Simulation summary

At the r²SCAN level, IrPtAl2 in R-3m, No. 166 (4/4 SL) shows a V/N of 13.9 Å³ per atom. According to PBEsol, Mg2Cd2SSe3 in Cm has an E_form of -0.92 eV atom⁻¹. At the PBEsol level, CoPdMnNi in P3m1, No. 156 (3/3 SL) (remark: doubtful) shows an E_form of 0.13 eV atom⁻¹. At the PBEsol level, W3Ge in Pm-3n, No. 223 shows an E_form of 0.12 eV atom⁻¹. At the r²SCAN level, TiCo2Cu in P4/mmm, No. 123 (remark: doubtful) shows a DOS within ~0.4 eV of E_F of 0.480 states/eV per atom, a spin polarization around the Fermi energy of -60.78 %, a Hill shear modulus of 103.8 GPa, an E_Hill of 262.9 GPa, an elastic stiffness constant C11 of 303.8 GPa and an elastic stiffness constant C12 of 114.7 GPa. According to PET-OMat-S (machine-learned potential), CaLaCu2Si2Ge2 in Cm, No. 8 (2/2 SL) has a V/N of 19.2 Å³ per atom. According to r²SCAN, LaYCo2Bi4 in P4mm, No. 99 (1/1 SL) (remark: doubtful: it includes the strain energy of another functional's geometry) has an E_form of -0.43 eV atom⁻¹. At the r²SCAN level, NbVCr4 in Pmma, No. 51 (2/2 SL) shows an E_form of 0.20 eV atom⁻¹. According to MACE-MPA-0 (machine-learned potential), LaAuO2 in P6_3/mmc, No. 194 has an E_form of -2.35 eV atom⁻¹. At the r²SCAN level, SrCaTi2O6 in P4/mmm (1 + 1 superlattice) (remark: doubtful: two programs disagree under PBEsol) shows an Im(ñ) at 193 nm of 0.852. According to EAM (force field), Mo2Pd3Au3 in Pmmn (2 + 2 superlattice) has a V/N of 16.4 Å³ per atom. At the r²SCAN level, Sc4Te2SeS in R3m (2 + 2 superlattice) shows an E_form of -1.65 eV atom⁻¹. According to PET-OMat-S (machine-learned potential), ordered Cs0.5K0.5TlPb in P4mm, No. 99 has a V/N of 41.0 Å³ per atom. At the HISS level, BaCo3Pb2 in P6/mmm, No. 191 (remark: doubtful: the cell isn't fully relaxed) shows a theoretical bandgap of 0.00 eV. According to LDA, ordered Mg0.5Zn0.5O in P3m1, No. 156 (2/2 SL) has a V/N of 11.6 Å³ per atom. According to HSE06, ZnSiAsP in I2_12_12_1, No. 24 (1/1 SL) has a directionally averaged hole effective mass (harmonic mean) of 0.279 m_e.